compound	space group	case	method	remark	result
Cs2AuI	Fm-3m	-	HSE06+BSE	-	binding energy Eb of the lowest-energy direct exciton 0.911 eV; EX (lowest bright state) 2.711 eV; index of refraction n at a wavelength of 589 nm accounting for electron-hole attraction 2.392
WNiPt3	Cm	-	PET-OMat-S (machine-learned potential)	-	Voigt–Reuss–Hill shear modulus 97.00 GPa; Hill-averaged Young's modulus 258.2 GPa; highest Gamma-point phonon wavenumber of the calculated cell 203.3 cm-1; alloy formation enthalpy from the I4/m parent compounds WNi4 and WPt4 -25.10 meV/atom; VRH Poisson's ratio 0.331; longitudinal sound speed in the polycrystalline material 4.527 km/s
Ba4Pt2ZnCuSb4	Imm2	-	HSE06	-	electronic density of states near the Fermi level (within about 0.4 eV) 0.134 states/eV per atom
V2MoFe	F-43m	-	PBEsol	-	B0 237 GPa
HfZrTiSe6	P312	-	rVV10	without LO-TO splitting	highest phonon wavenumber at q = 0 (without LO–TO splitting) 239 cm-1
Ag2Si	R-3m	-	HSE06	-	ΔHf 0.2 eV/atom
YZrBi	I4/mmm	-	HSE06	without LO-TO splitting	highest phonon wavenumber at q = 0 (without LO–TO splitting) 216 cm-1
FrLiHgTe2	I-4m2	-	r2SCAN	doubtful: two programs disagree under PBEsol	highest Gamma-point phonon wavenumber of the calculated cell 265.7 cm-1
Ca4NSbTe	Cmcm	-	PET-OMAD-S (machine-learned potential)	-	B0 47 GPa
ScCoIr2B2	Cccm	+1% biaxial strain in the (010) plane	PBEsol	-	atomic volume 12 A^3/atom
Zr3Ni2Ga	P4/mmm	-	PBEsol+DMFT	-	long-time d-shell moment in the paramagnet (maximum over sites) 0.092 Bohr magnetons; max. d-shell μ_inst 1.039 Bohr magnetons; effective mass enhancement 1.125
LaAlTa2O8	Imm2	-	PBEsol	-	harmonic average of the effective mass of holes over crystal directions 1.277 mₑ; Voigt–Reuss–Hill shear modulus 45.85 GPa; Hill-averaged Young's modulus 125.0 GPa; VRH Poisson's ratio 0.363; longitudinal sound speed in the polycrystalline material 5.548 km/s
CdAlAsSe	R3m	-	PBEsol on HSE06 bands+SOC	-	μn (directional avg., T = 300 K) 1243 cm2/V·s; μn (⊥ c, T = 300 K) 1198 cm2/V·s; 300 K electron mobility along the crystallographic c-axis 1335 cm2/V·s; one-third of the trace of the hole mobility tensor at 300 K 140.8 cm2/V·s; μh,ab (300 K) 180.1 cm2/V·s; 300 K hole mobility along the crystallographic c axis 62.19 cm2/V·s
KY2NbO6	C2/m	-	r2SCAN	-	atomic volume 14 A^3/atom
TiTaGaC	P-3m1	same cell size and shape as HfTaGaC	PBEsol+SOC	-	electronic density of states near the Fermi level (within about 0.2 eV) 0.348 states/eV per atom
Pd3Si	Pm-3m	-	HISS	-	B0 198 GPa
dreyerite (BiVO4)	-	+0.8% (001) biaxial strain	r2SCAN	-	strain component in the direction normal to (001) -0.498 %
K2TeO4	I4/mmm	-	HSE06	without LO-TO splitting	highest phonon wavenumber at q = 0 (without LO–TO splitting) 745 cm-1
Ta2WVP4	P-6m2	-	RPA@r2SCAN	-	ΔHf -0.8 eV/atom
ordered MgSe0.5S0.5	P3m1	m/n superlattice, m = 4, n = 4	vdW-DF	-	theoretical Eg 3.0 eV
BaMgGe	P4/nmm	-	PBEsol	-	theoretical Eg 0.0 eV
ordered Cd0.6Zn0.4S0.2Te0.8	Cm	-1.2% (010) biaxial strain	PBEsol	-	strain energy Es 2.193 meV/atom; average in-plane stress (σxx + σyy)/2 (tensile > 0) -0.995 GPa
Pt3Si	Pm-3m	-	vdW-DF-cx	-	electronic density of states near the Fermi level (within about 0.2 eV) 0.362 states/eV per atom; avg. Fermi velocity vF 3.282 10⁵ m/s
GaAl2B2Sb5	R3m	-	PET-OMat-S (machine-learned potential)	-	lowest ω_opt(Γ) (< 0 if imaginary) 37.39 cm-1
MgGa2Se4	Fd-3m	-	AM05	-	atomic volume 23 A^3/atom
TiMoN2	Pmmn	-	PBEsol	-	lowest ω_opt(Γ) (< 0 if imaginary) 208.2 cm-1; total EPC strength λ 0.162; electron mean free path (EMFP) at 300 K 13.89 nm
YNbO4	P2/c	at 7.5 gigapascals	r2SCAN+D3(BJ)	-	lowest ω_opt(Γ) (< 0 if imaginary) 149.5 cm-1; average ε∞ 4.631; directionally averaged long-wavelength refractive index 2.152
Pd3In	Pm-3m	+0.75% biaxial strain in the (111) plane	LDA	-	atomic volume 15 A^3/atom
CuPtF6	R-3	-	r2SCAN+SOC	-	theoretical Eg 0.0 eV
Rb2CuAgZn2Se4	C2/m	-1.6% uniaxial strain along [100]	PBEsol	without LO-TO splitting	highest phonon wavenumber at q = 0 (without LO–TO splitting) 315 cm-1
Ba3Sc2O7	I4/mmm	-	optB86b-vdW	-	electronic density of states near the Fermi level (within about 0.4 eV) 0.960 states/eV per atom
Ni3Sn	I4/mmm	-2% biaxial strain in the (110) plane	PET-MAD-S 1.6 (machine-learned potential)	-	lowest ω_opt(Γ) (< 0 if imaginary) 160.7 cm-1